compound, symmetry, functional, result
Ba2SrCaCu, #123, r2SCAN, unscreened intraband plasma energy 2.42 eV; minimum unscreened plasma energy over polarizations 2.36 eV; energy of the lowest-lying plasmon 7.26 eV; negative of the ratio of the real to the imaginary part of the permittivity at 633 nm 1.2; solar absorptance αs (opaque) 38 %; T_vis of a 10 nm film 58 %
La2MgNi3Sb4, #115, r2SCAN, absorptive part of the interband relative permittivity at 3 eV 12; absorptive part of the interband relative permittivity at 5 eV 11
NaIn2AlCl6, #164, r²SCAN+rVV10, energy above the convex hull 38 meV atom⁻¹; cohesive energy of the solid 3.36 eV per atom; crystallographic density Dx 3.03 g/cm³
GaPaCl5, #15, r²SCAN+rVV10, magnitude of the Pa spin magnetic moment with spin-orbit coupling 0.85 Bohr magnetons
Hf3Pt4Zn2, #12, r2SCAN, real part of the dielectric function at 633 nm -1.5; imaginary permittivity ε″ at 633 nm 16
Rb3Ge2Br5Cl2, #139, HSE06, computed band gap 1.34 eV
Ti5Mn, #123, r2SCAN, 400–700 nm absorption cross section per volume of a sphere in water in the small-particle limit 11 μm²/μm³; 700–1350 nm absorption cross section per volume of a sphere in water in the small-particle limit 5.7 μm²/μm³
La2MgP2, #127, r2SCAN, EFG tensor eigenvalue Vzz for La -11.5 ×10²¹ V/m²; electric field gradient asymmetry η at the lanthanum nucleus 0.19; La quadrupolar coupling constant CQ (absolute value) 57.2 MHz; La NQR frequency ν_NQR (highest line) 12.2 MHz; EFG tensor eigenvalue Vzz for Mg -1.01 ×10²¹ V/m²; electric field gradient asymmetry η at the magnesium nucleus 0.00
C14H18Br2HgN2, P-1, HSE06, computed minimum vertical gap between the valence and conduction bands 4.61 eV; computed fundamental gap including spin–orbit effects 4.56 eV; computed lowest direct energy gap with spin–orbit effects 4.56 eV
CaLaPd5As2, #123, r2SCAN, ⟨q_Bader⟩(Ca) 1.36 e; ⟨q_Bader⟩(La) 1.67 e; ⟨q_Bader⟩(Pd) -0.46 e; ⟨q_Bader⟩(As) -0.35 e
C4H6O2N2, #14, r²SCAN+rVV10, formation enthalpy -0.43 eV per atom
NiAs-type palladium monoantimonide, -, r2SCAN, CIE L* 87; CIELAB red-green coordinate a* -3; b* value 11; colour coordinate C* (CIELAB) 11
Fe2Ni5Si, Pbam, r2SCAN, saturation magnetization 1.22 T; DOS spin polarization at EF -62 %
LaAu9Ga3, #12, r2SCAN, Fermi-level density of states g(EF) in the presence of SOC 0.31 per eV per atom
NiGeP3, #9, r2SCAN, 3d-projected local density of states at the Fermi level per eV per nickel atom 0.53; 4s-projected local density of states at the Fermi level per eV per germanium atom 0.11; 4p-projected local density of states at the Fermi level per eV per germanium atom 0.20; 3p-projected local density of states at the Fermi level per eV per phosphorus atom 0.16
Nb2CoNi3, #194, r2SCAN, nearest-neighbour Ni–Ni distance 2.36 angstrom; shortest Co–Ni distance 2.40 angstrom; shortest Nb–Co distance 2.79 angstrom